Calculated properties

Compound & Symmetry & System & measured & Theory & Result \\
\hline
LiMgHf2B6 & P21/m & - & - & r2SCAN & mass density 6.82 g/cm3; ΔE vs. competing phases 19 meV atom⁻¹; crystal binding energy relative to isolated atoms 6.02 eV/atom; density of states at the Fermi level 0.12 per eV per atom \\
Sc3Gd2Rb5O10 & P2/c, #13 & - & - & r2SCAN+rVV10 & mass density 5.50 g/cm3; ΔE vs. competing phases 21 meV atom⁻¹; crystal binding energy relative to isolated atoms 5.65 eV/atom \\
magnesium tungstate & C2, #5 & - & MgWO4 (P2/c): density = 6.89 g/cm³ & PBEsol & mass density 6.05 g/cm3; ΔE vs. competing phases 102 meV atom⁻¹ \\
α-cesium molybdate & Pnma, #62 & - & density = 4.36 g/cm³ (orthorhombic, ceramic, 298 K, theoretical density from X-ray lattice parameters, powder XRD) & r2SCAN+U & mass density 4.34 g/cm3; ΔE vs. competing phases -161 meV atom⁻¹ \\
AuTa3C2As & P2_1/m, #11 & - & - & PBEsol & mass density 14.07 g/cm3; ΔE vs. competing phases 66 meV atom⁻¹; density of states at the Fermi level 0.41 per eV per atom \\
ScTi3Pt3AuGe4 & Pmm2 & - & - & r2SCAN & mass density 9.61 g/cm3; ΔE vs. competing phases 32 meV atom⁻¹; crystal binding energy relative to isolated atoms 5.40 eV/atom \\
Ga6MnAg8GeO8S8 & P1, #1 & - & - & r2SCANh & mass density 4.97 g/cm3; ΔE vs. competing phases 118 meV atom⁻¹ \\
TlTa36Si17C18 & P-6m2, #187 & - & - & r2SCAN & mass density 12.35 g/cm3; ΔE vs. competing phases 95 meV atom⁻¹; crystal binding energy relative to isolated atoms 7.55 eV/atom; density of states at the Fermi level 0.29 per eV per atom \\
Pd4Ba4H & Pmm2, #25 & without spin polarization & - & r2SCAN & mass density 6.46 g/cm3; crystal binding energy relative to isolated atoms 3.49 eV/atom; density of states at the Fermi level 0.586 per eV per atom \\
Mn3NiCu2O8 & C2/m, #12 & - & - & r2SCAN+U & mass density 4.80 g/cm3; ΔE vs. competing phases 96 meV atom⁻¹ \\
NbSb2 & C2/m & - & density = 8.22 g/cm³ (monoclinic) & r2SCAN & mass density 8.13 g/cm3; ΔE vs. competing phases -99 meV atom⁻¹; crystal binding energy relative to isolated atoms 4.16 eV/atom; density of states at the Fermi level 0.12 per eV per atom \\
TcNb10Bi4TeO36 & P1, #1 & - & - & r2SCAN & mass density 6.36 g/cm3; ΔE vs. competing phases 20 meV atom⁻¹; crystal binding energy relative to isolated atoms 5.93 eV/atom \\
V2Ti3As3 & P6_3/mcm, #193 & - & - & r2SCAN+rVV10 & mass density 6.59 g/cm3; ΔE vs. competing phases 107 meV atom⁻¹; crystal binding energy relative to isolated atoms 5.06 eV/atom; density of states at the Fermi level 0.68 per eV per atom \\
LuRbSe2 & R-3m, #166 & without spin polarization & - & r2SCAN & mass density 5.87 g/cm3; crystal binding energy relative to isolated atoms 4.49 eV/atom \\
Ga2CuLiO4 & Pc, #7 & - & - & r2SCAN & mass density 5.04 g/cm3; ΔE vs. competing phases 99 meV atom⁻¹; crystal binding energy relative to isolated atoms 4.55 eV/atom \\
HoLiTe2 & I4_1/amd, #141 & - & - & r2SCAN & mass density 6.19 g/cm3; ΔE vs. competing phases 26 meV atom⁻¹ \\